Calculated properties

ordered Hf0.75Ti0.25O2 (space group P-1), electrons as charge carriers
functional: r2SCAN + SOC
remark: The electrons are so heavy that they may hop rather than move in bands, which the calculation assumes
S at carrier concentration 1e+18 cm⁻³ and T = 900 K: -843 uV/K
S at carrier concentration 1e+19 cm⁻³ and T = 900 K: -644 uV/K
S at carrier concentration 1e+20 cm⁻³ and T = 900 K: -446 uV/K
S at carrier concentration 1e+21 cm⁻³ and T = 900 K: -247 uV/K

CdMg4Se5 (space group P3m1)
functional: r2SCAN+rVV10 and r2SCAN
band center of the strongest IR absorption: 275 cm-1
integrated IR intensity (strongest peak): 885 km/mol
summed IR intensity ΣI_IR: 2611 km/mol
maximum polar LO phonon wavenumber: 338 cm-1

Ge2S3 (space group Pnma)
functional: r2SCAN+rVV10
enthalpy of formation: -0.28 eV/atom

BaYAlSe4 (space group P21/m)
functional: r2SCAN and r2SCAN+rVV10
remark: has imaginary modes
high-frequency dielectric constant ε_∞: 5.79
index of refraction: 2.41
birefringence δ: 0.092
sub-gap reflectivity R: 0.170
clamped-ion polarisability: 28.4 Å³ per formula unit
maximum polar LO phonon wavenumber: 425 cm-1

Ba2YVO6 (space group Fm-3m)
functional: DFT-r2SCAN
Ba RMS displacement per axis at 0 K: 0.037 Å
Y RMS displacement per axis at 0 K: 0.034 Å
V RMS displacement per axis at 0 K: 0.038 Å
O RMS displacement per axis at 0 K: 0.062 Å

cubic pyrochlore Ta2Ca2O7
functional: DFT-r2SCAN
dE_g/dT due to thermal expansion at 300 K: -0.01 meV/K
lattice expansion contribution to the zero-point renormalization of the band gap: -2 meV
ΔE_g(300 K) from thermal expansion (incl. zero-point): -3 meV

Sn2PtFeNb2 (space group I-42d), positive charge carriers (holes)
functional: HSE06 + SOC
S at carrier concentration 1e+18 cm⁻³ and T = 300 K: 654 uV/K
S at carrier concentration 1e+19 cm⁻³ and T = 300 K: 456 uV/K
S at carrier concentration 1e+20 cm⁻³ and T = 300 K: 259 uV/K
S at carrier concentration 1e+21 cm⁻³ and T = 300 K: 85 uV/K

TaLi3O4 (space group P2/c), electrons as charge carriers
functional: HSE06 + SOC
S at carrier concentration 1e+18 cm⁻³ and T = 300 K: -710 uV/K
S at carrier concentration 1e+19 cm⁻³ and T = 300 K: -512 uV/K
S at carrier concentration 1e+20 cm⁻³ and T = 300 K: -314 uV/K
S at carrier concentration 1e+21 cm⁻³ and T = 300 K: -126 uV/K